Formula & Symmetry & Case & Method & Result \\
\hline
Y3Pd2In7 & R-3m & - & PBEsol & density of states within about 0.4 eV of the Fermi energy 0.505 states/eV per atom \\
NbPd6Cu & Amm2 & +1% (010) biaxial strain & HSE06 & density of states within about 0.4 eV of the Fermi energy 0.474 states/eV per atom; E(ε) − E(0) 2.745 meV atom⁻¹; avg. in-plane stress (+ = tension) 2.973 GPa \\
Ti3ZrBi2P2 & P-6m2 & - & r2SCAN & density of states within about 0.4 eV of the Fermi energy 0.484 states/eV per atom \\
Sn3Si5C8 & P3m1 & under 0.5 GPa pressure & LDA & density of states within about 0.4 eV of the Fermi energy 0.186 states/eV per atom \\
CuCo2Al3 & I4/mmm & - & HSE06 & density of states within about 0.4 eV of the Fermi energy 0.307 states/eV per atom \\
Pb3In2Zn2P4 & P-3m1 & using the Pb3Ag2Zn2P4 cell parameters & PBEsol & density of states within about 0.4 eV of the Fermi energy 0.237 states/eV per atom \\
C14 TiCr2 & P63/mmc & -2.25% biaxial strain in the (10-10) plane, other dimensions held & HSE06 & density of states within about 0.4 eV of the Fermi energy 0.421 states/eV per atom; E(ε) − E(0) 22.42 meV atom⁻¹; avg. in-plane stress (+ = tension) -12.92 GPa \\
CaIr2In9 & P6/mmm & using the BaIr2In9 cell parameters & TM & density of states within about 0.4 eV of the Fermi energy 0.322 states/eV per atom \\
IrAl2BiO8 & Cmmm & - & PBEsol & density of states within about 0.4 eV of the Fermi energy 0.311 states/eV per atom; spin polarization near the Fermi level 5.77 %; maximum local spin moment 0.486 μB \\
Sc3Co2Ga & P4/mmm & collinear AFM, moments changing sign from one (110) plane to the next & r2SCAN & density of states within about 0.4 eV of the Fermi energy 0.535 states/eV per atom; maximum local spin moment 1.079 μB \\
Fe3CoPd2Ni6 & P4mm & +0.5% (110) biaxial strain & PBEsol & density of states within about 0.4 eV of the Fermi energy 0.849 states/eV per atom; spin polarization near the Fermi level -57.32 %; maximum local spin moment 2.985 μB; E(ε) − E(0) 0.785 meV atom⁻¹; avg. in-plane stress (+ = tension) 2.186 GPa \\
CoIrPt4Al8 & C2/m & (010)-plane biaxial strain: -2.4%, cell clamped out of plane & r²SCAN+rVV10 & density of states within about 0.4 eV of the Fermi energy 0.160 states/eV per atom \\